Simulation summary

Task: estimate the PBEsol on r2SCAN geometries result for Cu at an Ti site in a-Ti42Si8N50 (averaged over sites) (remark: not checked against measurements; a learned potential made the glass; some hops differ from the host atom's; sites were chosen for an easy hop of the host's atom).
Answer: binding energy to a neighboring Ti vacancy (positive = attractive) 0.25 eV

Q: What does PBEsol on r2SCAN geometries give for Rh at an Ti site in a-TiSi (averaged over sites) (remark: not checked against measurements; a learned potential made the glass; some hops don't start from their lowest state; some hops differ from the host atom's; sites were chosen for an easy hop of the host's atom)?
A: The binding energy to a neighboring Ti vacancy (positive = attractive) is -0.30 eV and the difference in vacancy-mediated diffusion activation energy from Ti self-diffusion, taken as barrier difference less vacancy binding energy is 0.04 eV.